Computed values

Cd4S2SeTe [Pmm2] by Stillinger-Weber (force field) -> energy relative to the P-4m2 order 0.843 meV/atom
HgCdSeTe [P-4m2], Pmm2 order with 33% unlike pairs by PBE0-1/3 (remark: doubtful: it includes the strain energy of another functional's geometry) -> energy relative to the P-4m2 order -0.004 meV/atom
ordered Cs₀.₅K₁.₅S [#69] by GGA-PBEsol -> energy relative to the P-4m2 order -1.933 meV/atom
copper indium selenide (CuInSe₂) [#160] by PET-OMat-S (machine-learned potential) -> energy relative to the P-4m2 order 44.98 meV/atom
Ni₂VSi₃ [#122] by LDA (remark: doubtful: it includes the strain energy of another functional's geometry) -> energy relative to the P-4m2 order 2.412 meV/atom
MgCaRb₂Sb₂ [#107] by r²SCAN -> energy relative to the P-4m2 order 6.092 meV/atom
NiIr₃Si₂ [#122] by vdW-DF-cx (remark: doubtful: it includes the strain energy of another functional's geometry) -> energy relative to the P-4m2 order -0.511 meV/atom
copper thiogallate (CuGaS₂) [#216] by PBEsol+D3(BJ) (remark: doubtful: it includes the strain energy of another functional's geometry) -> energy relative to the P-4m2 order 91.20 meV/atom